DFT results

Calculations on the reaction SiH2I2* → SiHI2* + H* on Co/Si-terminated CoSi(100) precovered with 8.5 Cl per nm² (1.17 nm² cell) with rev-vdW-DF2 (remark: this method missed its lab check on clean surfaces' barriers; the layer rearranges into a higher form than its reference, and a lower one may exist; it binds differently on the clean surface; the clean surface's value is doubtful) yield a transition-state energy relative to that on the clean surface, both referenced to the gas phase of 3.18 eV.